Computed values

- amorphous InGaZnO4 generated with a cooling rate of 3 K/ps, O atom (of a hydroxyl; neighbours Zn at 1.97 Å (which has 4 O), In at 2.12 Å (6 O); H at 0.971 Å; 0.97 Å from the defect) at interstitial H (charge +1; as a hydroxyl; nearest metals Zn at 2.4 Å, In at 2.7 Å, Zn at 2.9 Å, Ga at 3.0 Å and Zn at 3.0 Å), 1 eV line broadening, absolute energy scale set by the measured peak of ZnO: LAK with a full core hole on r2SCAN geometries (remark: not checked against measurements; a learned potential made the glass; includes a lasting rearrangement of the glass) peak cross-section of the O K-edge absorption (1st of 3 peaks) 1.06 Mb, peak cross-section of the O K-edge absorption (2nd of 3 peaks) 1.02 Mb, peak cross-section of the O K-edge absorption (3rd of 3 peaks) 0.45 Mb